Calculated properties

At the mBEEF level, tetragonal magnesium yttrium telluride MgY4Te5(1 0 0) (space group I4/m, No. 87) (9.6 Å slab) shows a calculated Eg of 0.00 eV.